DFT results

[r2SCAN meta-GGA] rhombohedral Ru3Te8 [#148], point defect I_Te (3-fold site), 1 in 24: length of lattice vector a = 9.347 Å, c lattice constant = 10.92 Å, mean dopant–neighbour distance over the 3 closest atoms = 2.793 Å, volume change per atom = 0.276 %
[DFT (PBEsol)] cubic SnRuVTi [#216], point defect Fe_Ru, 1 in 8: electronic DOS in a window of about ±0.4 eV centered on the Fermi energy = 0.460 states/eV per atom, spin polarization ratio near the Fermi energy = -32.35 %, net spin magnetic moment per cell = 23.15 Bohr magnetons, largest atomic spin magnetic moment = 2.283 Bohr magnetons
[r2SCAN+D3(BJ)] monoclinic Hf2TeS3Cl4 [#8]: strong-absorption edge at α = 10 × 10⁴ cm⁻¹ = 3.325 eV, reflectance at 589 nm = 20.87 %, refractive index at 589 nm = 2.636, optical constant k at λ = 589 nm = 0.324, refractive index at 193 nm = 1.863, optical constant k at λ = 193 nm = 1.099
[optB86b-vdW] Mg10NiRh7Bi2 [I4/mmm], far pair: electronic DOS in a window of about ±0.4 eV centered on the Fermi energy = 0.516 states/eV per atom
[r2SCAN meta-GGA] hexagonal NiCo5 [#189], (10-10) facet, 3.7 Å film: vacuum work function = 4.49 eV
[optPBE-vdW] orthorhombic Au2ScSi [#63], (110) facet, 11.1 Å film (remark: doubtful: it includes the strain energy of another functional's geometry): E_surf = 1.37 J m⁻²
[HSE12] Sr2RhPt3Si4 [P-4m2], La substituting for Sr, 1 in 8: electronic DOS in a window of about ±0.4 eV centered on the Fermi energy = 0.319 states/eV per atom
[DFT-LDA] GeSbTe3, S substituting for Te (next to 1 Ge and 2 Sb) in a sheet, 16.7% S: electronic DOS in a window of about ±0.4 eV centered on the Fermi energy = 0.489 states/eV per atom
[HSE06 hybrid DFT] MgCdSTe [P3m1], neutral O interstitial, 36-atom cell: theoretical maximum bandgap in the neighbourhood of the Fermi energy = 1.608 eV, theoretical HOMO-LUMO energy gap ΔE_HL = 1.608 eV
[HSE06 hybrid DFT] LiBaBO3 [P21/c], Na substituting for Li, 1 in 4: length of lattice vector a = 6.624 Å, lattice constant b = 7.143 Å, c lattice constant = 7.681 Å, mean dopant–neighbour distance over the 5 closest atoms = 2.252 Å, volume change per atom = 3.695 %
[PET-MAD-S 1.6 (machine-learned potential)] monoclinic TaRb2F2Br4 [#12]: V/N = 30.3 Å³ per atom
[r2SCAN+SOC] orthorhombic lead(IV) oxide [#62], point defect Re_Pb, 1 in 8: electronic DOS in a window of about ±0.4 eV centered on the Fermi energy = 0.086 states/eV per atom